Computed values

PBE0-D3(BJ)/SMD//B3LYP-D4 run on aqueous-phase Si-H cleavage reaction between HF and the SiH(GeH3)(OH)-H cluster representing SiGe, associative pathway, 3 additional explicit waters, etchant concentration 1 mol/L (remark: this method missed its lab check) finished: Gibbs energy of activation at 25 °C taken as the largest increase from the reactants or any preceding minimum = 60.9 kJ/mol, log10 k (Eyring, per bond, k in s⁻¹, 25 °C, 1 M etchant) = 2.1
ωB97M-V/SMD//B3LYP-D4 run on H3O⁺-assisted aqueous hydrolysis of the Ti-O bond in the Ti silicate cluster Ti(OH)3-OSi(OH)3, with 3 extra water molecules treated explicitly, 1 mol L⁻¹ etchant, via hydrolysis (remark: this method missed its lab check; the metal has fewer neighbors than in many solids, so may react far more easily than its film; the metal may hold too few waters; ωB97M-V's barriers on metals are below measured ones; forms with a further bridge, which can be much lower, were left out) finished: Gibbs energy of activation at 25 °C taken as the largest increase from the reactants or any preceding minimum = 33.8 kJ/mol, log10 k (Eyring, per bond, k in s⁻¹, 25 °C, 1 M etchant) = 6.9
ωB97M-V/C-PCM//B3LYP-D4 run on Zr-O bond breaking by H3PO4(aq) in ZrO2 modeled as a Zr(OH)3-OZr(OH)3 cluster, +3 explicit H₂O, c(etchant) = 1 mol/L, metal first coordinates the entering group, alternative to the most favorable path found (remark: this method missed its lab check; the metal has fewer neighbors than in many solids, so may react far more easily than its film; the metal may hold too few waters; ωB97M-V's barriers on metals are below measured ones; forms with a further bridge, which can be much lower, were left out) finished: Gibbs energy of activation at 25 °C taken as the largest increase from the reactants or any preceding minimum = 74.6 kJ/mol
DLPNO-CCSD(T)/CBS//B3LYP-D4 plus ωB97M-V/SMD solvation run on the aqueous cleavage of the Si-P bond of SiH2(OH)-PH2 (a cluster model of phosphorus-doped silicon) by acid hydrolysis with H3O⁺, 3 further explicit waters, etchant at 1 mol/L, direct path with no adduct (remark: this method missed its lab check; probably too high, as the hydronium must stay beside the bond) finished: Gibbs energy of activation at 25 °C taken as the largest increase from the reactants or any preceding minimum = 79.4 kJ/mol, log10 k (Eyring, per bond, k in s⁻¹, 25 °C, 1 M etchant) = -1.1
ωB97M-V/C-PCM//B3LYP-D4 run on Si-O bond breaking by HF2⁻(aq) in SiO2 modeled as a Si(OSiH3)F2-OSiH3 cluster, microsolvated by 6 extra waters, 1 mol/L etchant, associative route, not the most favorable path found (remark: this method missed its lab check) finished: Gibbs energy of activation at 25 °C taken as the largest increase from the reactants or any preceding minimum = 39.1 kJ/mol
LC-ωPBE-D3(BJ)/SMD//B3LYP-D4 run on Si–H bond of the SiGe model cluster SiH(GeH3)2–H oxidized by aqueous H2O2 in the presence of HF, +3 explicit H2O, [etchant] = 1 mol/L, preassociated, alternative to the lowest path, single-step oxidation (remark: this method missed its lab check) finished: Gibbs energy of activation at 25 °C taken as the largest increase from the reactants or any preceding minimum = 178.5 kJ/mol
LC-ωPBE-D3(BJ)/SMD//B3LYP-D4 run on Si–O scission in SiO2 by F⁻(aq) with NH4⁺(aq) (cluster model: Si(OSiH3)(OH)F-OSiH3), with 3 extra waters treated explicitly, 1 mol L⁻¹ preassembled etchant, via an associative path other than the lowest path identified (remark: this method missed its lab check) finished: Gibbs energy of activation at 25 °C taken as the largest increase from the reactants or any preceding minimum = 75.9 kJ/mol
ωB97M-V/SMD//B3LYP-D4 run on oxidation of the Ge-Si bond in the SiGe cluster model Ge(GeH3)(SiH3)(OH)-SiH3 by aqueous peracetic acid, 3 additional explicit water molecules, 1 M etchant, stepwise oxidation (remark: this method missed its lab check; the vibrations don't confirm a saddle; ωB97M-V's barriers for Ge and SiGe are far above those from measured etch rates) finished: Gibbs energy of activation at 25 °C taken as the largest increase from the reactants or any preceding minimum = 73.9 kJ/mol, log10 k (Eyring, per bond, k in s⁻¹, 25 °C, 1 M etchant) = -0.2, log10 k_Eyring (second order, per bond, k in L mol⁻¹ s⁻¹, dilute limit, 25 °C) = -0.2